Calculated properties

InAsS3 (Cmc21, #36), germanium-for-arsenic substitution (GeAs) / r²SCAN+rVV10 with HSE06 band edges / ZPL energy for electron capture by the 0 charge state 0.96 eV / reorganization energy for electron capture by the q = 0 defect 0.41 eV / avg. phonon energy (e⁻ capture at q = 0) 28 meV / Huang–Rhys factor (lower bound) for electron capture in the 0 charge state 14.4 / classical ΔE_b for nonradiative electron capture at charge 0 0.18 eV / peak emission energy E_em for electron capture at charge 0 (if radiative) 0.55 eV
ordered Mg0.5Cd0.5Se (R3m, #160), selenium vacancy (VSe), 3a site, fractional coordinates 0, 0, 0.88, growth limit where the defect forms most readily / r²SCAN+rVV10 with HSE06 band edges / formation energy at the VBM for charge state +2 -0.47 eV / formation energy at the VBM for charge state +1 1.01 eV / formation energy at the VBM for charge state 0 1.59 eV / formation energy at the VBM for charge state -1 4.07 eV / formation energy at the VBM for charge state -2 6.74 eV
Ba4Ta2O9 (P63/m), (10-10) surface, ending in 2 Ba (out of Ba2Ta2) over 2 O, O, O, 2 Ta (out of Ba2Ta2) and 2 O, from the bulk band edges / r2SCAN / valence band maximum below the vacuum level 4.1 eV
Cd4TeSeS2 (I-42m), F on Te's site / DD-RSH-CAM (remark: further charges may be stable) / trap level E_t − E_v (-/+) 1.93 eV / trap depth E_c − E_t (-/+) 0.10 eV
ZnGe0.875Sn0.125P2 (I-42d, #122), random alloy / HSE06 / computed E_gap 1.9 eV
HfAl4C4 (P-3m1, #164), aluminum vacancy hopping, path: the easiest / r²SCAN on a learned potential's paths / migration energy barrier 1.33 eV
Sc3Ge7 (001) (Cmmm, #65), Sc2Ge3 termination above ScGe4 / r2SCAN / electron work function 3.8 eV
wurtzite GaN (P63mc), In on Ga's site next to P on N's site / HSE06 / trap level E_t − E_v (+/2+) 0.07 eV / trap depth E_c − E_t (+/2+) 3.13 eV / trap level E_t − E_v (0/+) 0.25 eV / trap depth E_c − E_t (0/+) 2.94 eV